Simulation summary

formula; space group; functional; result
monoclinic CoFe2Se4; #12; DFT (r2SCAN); "zz component of the Co electric-field-gradient tensor in its principal axis system 2.52 ×10²¹ V/m²; asymmetry parameter of the electric field gradient at Co 0.70; magnitude of CQ(Co) 25.6 MHz; highest nuclear quadrupole resonance frequency of cobalt 5.19 MHz; zz component of the Fe electric-field-gradient tensor in its principal axis system 4.17 ×10²¹ V/m²; asymmetry parameter of the electric field gradient at Fe 0.91"
tetragonal Ti2TaPt; #131; DFT (r2SCAN); "zz component of the Ti electric-field-gradient tensor in its principal axis system 3.48 ×10²¹ V/m²; asymmetry parameter of the electric field gradient at Ti 0.41; magnitude of CQ(Ti) 20.8 MHz; highest nuclear quadrupole resonance frequency of titanium 4.37 MHz; zz component of the Ta electric-field-gradient tensor in its principal axis system 18.9 ×10²¹ V/m²; asymmetry parameter of the electric field gradient at Ta 0.00"
orthorhombic Ba3Pd2Sn7; #65; DFT (r2SCAN); "zz component of the Pd electric-field-gradient tensor in its principal axis system -2.46 ×10²¹ V/m²; asymmetry parameter of the electric field gradient at Pd 0.14; magnitude of CQ(Pd) 39.2 MHz; highest nuclear quadrupole resonance frequency of palladium 11.7 MHz"
orthorhombic Sc6AgZn5; #65; DFT (r2SCAN); "zz component of the Ag electric-field-gradient tensor in its principal axis system -0.40 ×10²¹ V/m²; asymmetry parameter of the electric field gradient at Ag 0.74"
tetragonal PrFe2Si2; #139; DFT (r2SCAN); "zz component of the Fe electric-field-gradient tensor in its principal axis system -1.66 ×10²¹ V/m²; asymmetry parameter of the electric field gradient at Fe 0.00; zz component of the Si electric-field-gradient tensor in its principal axis system 2.37 ×10²¹ V/m²; asymmetry parameter of the electric field gradient at Si 0.00"
tetragonal MgRh3In2; #123; DFT (r2SCAN); "zz component of the Mg electric-field-gradient tensor in its principal axis system 0.25 ×10²¹ V/m²; asymmetry parameter of the electric field gradient at Mg 0.00; magnitude of CQ(Mg) 1.19 MHz; highest nuclear quadrupole resonance frequency of magnesium 0.356 MHz; zz component of the In electric-field-gradient tensor in its principal axis system -1.21 ×10²¹ V/m²; asymmetry parameter of the electric field gradient at In 0.00"
rhombohedral BaGeF6; #148; DFT (r2SCAN); "zz component of the Ba electric-field-gradient tensor in its principal axis system 2.59 ×10²¹ V/m²; asymmetry parameter of the electric field gradient at Ba 0.00; magnitude of CQ(Ba) 14.8 MHz; highest nuclear quadrupole resonance frequency of barium 7.39 MHz; zz component of the Ge electric-field-gradient tensor in its principal axis system -1.14 ×10²¹ V/m²; asymmetry parameter of the electric field gradient at Ge 0.00"
monoclinic KCaCuH4; #11; DFT (r2SCAN); "zz component of the K electric-field-gradient tensor in its principal axis system -1.66 ×10²¹ V/m²; asymmetry parameter of the electric field gradient at K 0.92; magnitude of CQ(K) 2.42 MHz; highest nuclear quadrupole resonance frequency of potassium 1.37 MHz; zz component of the Ca electric-field-gradient tensor in its principal axis system -1.24 ×10²¹ V/m²; asymmetry parameter of the electric field gradient at Ca 0.12"
rhombohedral Pd12Cu6In; #148; DFT (r2SCAN); "zz component of the Cu electric-field-gradient tensor in its principal axis system 0.71 ×10²¹ V/m²; asymmetry parameter of the electric field gradient at Cu 0.77; magnitude of CQ(Cu) 3.77 MHz; highest nuclear quadrupole resonance frequency of copper 2.06 MHz; zz component of the In electric-field-gradient tensor in its principal axis system -0.34 ×10²¹ V/m²; asymmetry parameter of the electric field gradient at In 0.00"
monoclinic Na3LaAc2Te6; #12; r2SCAN+rVV10; "zz component of the La electric-field-gradient tensor in its principal axis system 1.52 ×10²¹ V/m²; asymmetry parameter of the electric field gradient at La 0.27; magnitude of CQ(La) 7.58 MHz; highest nuclear quadrupole resonance frequency of lanthanum 1.61 MHz; zz component of the Ac electric-field-gradient tensor in its principal axis system 3.64 ×10²¹ V/m²; asymmetry parameter of the electric field gradient at Ac 0.26"
Li2Ti2O5; C2/m; DFT (r2SCAN); "zz component of the Li electric-field-gradient tensor in its principal axis system -0.136 ×10²¹ V/m²; asymmetry parameter of the electric field gradient at Li 0.91; magnitude of CQ(Li) 0.131 MHz; highest nuclear quadrupole resonance frequency of lithium 0.074 MHz; zz component of the Ti electric-field-gradient tensor in its principal axis system -2.83 ×10²¹ V/m²; asymmetry parameter of the electric field gradient at Ti 0.98"
orthorhombic NiGa3; #63; DFT (r2SCAN); "zz component of the Ni electric-field-gradient tensor in its principal axis system 1.41 ×10²¹ V/m²; asymmetry parameter of the electric field gradient at Ni 0.75; magnitude of CQ(Ni) 5.50 MHz; highest nuclear quadrupole resonance frequency of nickel 3.00 MHz"